crystal	space group	case	functional	result
Cu3PS4	Pm	-	rSCAN	density of states within about 0.4 eV of the Fermi level 0.422 states/eV per atom
WMo3S8	Pmm2	(001) biaxial strain, ε = +1.6%	PBE+D3(BJ)	calculated smallest direct gap 1.484 eV